DFT results

- Pd2ZnAl (Fm-3m): HISS volume per atom 14.1 A^3/atom
- SrCaNi2Ag2Si4 (C222): HSE06 hybrid DFT electronic DOS in a window of about ±0.4 eV centered on the Fermi energy 0.387 states/eV per atom, modulus of rigidity (Hill average) 47.32 GPa, E_Hill 121.7 GPa, highest Γ-point phonon frequency of the simulation cell 363.5 cm-1, excess enthalpy over a mechanical mixture of I-4m2 CaNiAgSi2 and I-4m2 SrNiAgSi2 3.910 meV per atom, Poisson's ratio (Hill) 0.286
- CsHgBrCl2 (P2_1/m): DFT (PBEsol) modulus of rigidity (Hill average) 2.72 GPa, E_Hill 7.40 GPa, highest Γ-point phonon frequency of the simulation cell 262.9 cm-1, Poisson's ratio (Hill) 0.358, polycrystalline longitudinal sound velocity 1.758 km s⁻¹, transverse acoustic velocity v_T in polycrystalline form 0.826 km s⁻¹
- LaZr3 (P-6m2): HSE06 hybrid DFT Debye temperature from elastic constants 253.7 K
- Pb2HfSnO6 (R3): LAK hole effective mass (harmonic mean over directions) 0.763 m_0
- BaMgC4 (Cmmm): DFT (PBEsol) (remark: without LO-TO splitting) ω_max(Γ) 1903 cm-1
- Hg2SnGeP4 (I-4): SCAN0 volume per atom 23.2 A^3/atom
- Cu2Ga4As2Se3S (C2): PET-MAD-S 1.6 (machine-learned potential) volume per atom 21.7 A^3/atom